Calculated properties

According to DFT-PBEsol, BeCdSi2As4 in #82 (remark: doubtful) has a CBM effective mass of 0.24 m_e. According to DFT-PBEsol, CsRbNa2Zr2O6 in Amm2 has a CBM effective mass of 0.51 m_e. According to SCAN+rVV10, K2BeO2 in #139 has a CBM effective mass of 0.50 m_e. At the r2SCAN+rVV10 level, SrPb2SnTe4 in #123 shows a CBM effective mass of 0.15 m_e. At the r2SCAN-L level, BeZnS2 in Pmn21 shows a CBM effective mass of 0.41 m_e. According to DFT-r2SCAN, AgGa2S3I in #8 has a CBM effective mass of 0.24 m_e. At the DFT-PBEsol level, Sc4GeO8 in #12 shows a CBM effective mass of 0.82 m_e. According to TASK, PdSiS4 in #12 (remark: doubtful) has a CBM effective mass of 0.45 m_e. At the DFT-r2SCAN level, ScAgO2 in #194 (-1% biaxial strain in the (0001) plane) shows a CBM effective mass of 0.58 m_e. At the DFT-r2SCAN level, Li2CdZnSb2 in #160 shows a CBM effective mass of 0.08 m_e. At the LDA+U level, VPb2Br6 in #12 (remark: doubtful) shows a CBM effective mass of 0.65 m_e. According to r2SCAN+D4, Zn6S4SeTe in P3m1 has a CBM effective mass of 0.17 m_e. According to BLYP, K2Pb2Se3 in #12 has a CBM effective mass of 0.31 m_e. According to r2SCAN+D3(BJ)-ATM, LaNaOTe in #129 has a CBM effective mass of 1.84 m_e. At the DFT-PBEsol level, CsRb2TaSe4 in #121 shows a CBM effective mass of 0.83 m_e. According to DFT-PBEsol, AgYS2 in I41/amd has a CBM effective mass of 0.25 m_e.